First-principles data

hybrid DFT (HSE06) gives interstitial Ti in GaAs (gallium arsenide) (charge +2, spin 1, about C3v symmetry, nucleus: As with 4 Ga at 2.38 to 2.47 Å, 5.05 Å from the atom with the most spin, mean of 3 alike) (remark: the isotropic part lacks core polarization; in a test radical the isotropic part was over 25% off the all-electron value) a Fermi contact hyperfine constant of ⁷⁵As of 11.0 MHz and a ⁷⁵As anisotropic hyperfine constant b (A∥ = a + 2b) of -0.24 MHz.